## In₂Pd₂RuMg₃Ge in Amm2
PET-OMat-S (machine-learned potential) results
formation energy per atom: -0.40 eV per atom

## WV₈(101) in I4/mmm, 11.3 Å thick
GGA-PBEsol results
density of states N(E) averaged over approximately EF ± 0.2 eV: 1.311 states/eV per atom

## ZnRh₅Sc₂B₂ in P4/mbm, Ga dopant on a B site, sublattice concentration 1/8
SOGGA11 results
remark: doubtful: it includes the strain energy of another functional's geometry
energy of substitution: 1.11 eV

## AuPd₇ in Fm3̄m, Cu dopant on a Pd site (next to 2 Au and 10 Pd), sublattice concentration 1/28
GGA-PBEsol results
density of states N(E) averaged over approximately EF ± 0.4 eV: 1.492 states/eV per atom

## PuSrO₄ in R3̄m, Nb dopant on a Pu site, sublattice concentration 1/4
PET-OMat-S (machine-learned potential) results
energy of substitution: 1.75 eV

## Ga₂ZnAu₂La(112̄0) in P3̄m1, 8.7 Å thick
r²SCAN results
E_surf: 1.01 J m⁻²

## L12 PtFe₃ in Pm3̄m, Sb dopant on a Pt site, sublattice concentration 1/8
HSE results
remark: doubtful: the cells may be in different spin or electronic states, so their differences needn't come from the stated change
energy of substitution: 1.03 eV

## Al₂MgBa₂As₄(010) in C2/m, 8.1 Å thick
HSE12 results
remark: doubtful: it includes the strain energy of another functional's geometry
E_surf: 0.84 J m⁻²

## Cs2OsO2F4 in C2/m, neutral O vacancy, 36-atom cell
r²SCAN results
average outward relaxation of the first-neighbor shell around the defect: 0.210 angstrom
largest displacement of a host atom: 0.331 angstrom

## CrNb₂ in I4/mmm, neutral Cr-site vacancy, supercell of 27 atoms
r2SCAN+rVV10 results
density of states N(E) averaged over approximately EF ± 0.4 eV: 0.995 states/eV per atom

## Sn₆AgAu₂Pd₃ in C2/m, Cd dopant on a Sn site (next to 2 Ag, 1 Au and 3 Pd), sublattice concentration 1/18
r²SCAN results
energy of substitution: 0.13 eV

## In₃AgRh₂La₃ in P31m, neutral La-site vacancy, 27-atom cell, μi = μi(pure element)
PET-MAD-S 1.6 (machine-learned potential) results
defect formation enthalpy ΔHf: 3.19 eV

## Bi₄As₂S₃ in P3̄m1, Se dopant on a S site (3-fold site), sublattice concentration 1/12
r2SCAN+D3(BJ) results
energy of substitution: 0.03 eV

## Zn₂Ag₃CuSi₂S₈ in C2
HSE results
calculated bandgap energy: 2.81 eV

## PtAuCuIn in I-4m2
HSE results
density of states N(E) averaged over approximately EF ± 0.2 eV: 0.235 states/eV per atom
mean Fermi speed: 11.64 10⁵ m/s

## Sn2PtS6 in C2/m
optB88-vdW results
remark: doubtful: it includes the strain energy of another functional's geometry
formation energy per atom: -0.57 eV per atom

## Hg₂CuBS₄ in I4̄, Zn dopant on a Hg site (site 1 of 2), sublattice concentration 1/8
r2SCAN+D3(BJ)-ATM results
energy of substitution: -1.48 eV

## In₃Sc₄N₇ in Imm2, Al dopant on an In site (site 3 of 3), sublattice concentration 1/6
GGA-PBEsol results
energy of substitution: -2.59 eV

## CaBaO₂(010) in Pnma, 3.7 Å thick
GGA-PBEsol results
valence band maximum below the vacuum level: 2.42 eV

## NaCl-type InAs, neutral Au at an interstitial site, supercell of 32 atoms
DFT-LDA results
density of states N(E) averaged over approximately EF ± 0.4 eV: 0.485 states/eV per atom

## ScTe in P4/nmm, neutral Te self-interstitial, supercell of 32 atoms
r²SCAN results
largest displacement of a host atom: 0.831 angstrom

## BaIrGaO6 in P312, (11-20) surface, 7.8 Å film
GGA-PBEsol results
density of states N(E) averaged over approximately EF ± 0.2 eV: 0.503 states/eV per atom

## In₂TeSe in P3̄m1
evGW0@r2SCAN results
calculated bandgap energy: 1.16 eV

## InCdSbSe(112̄0) in R3m, 9.0 Å thick
TASK results
calculated direct band gap: 2.054 eV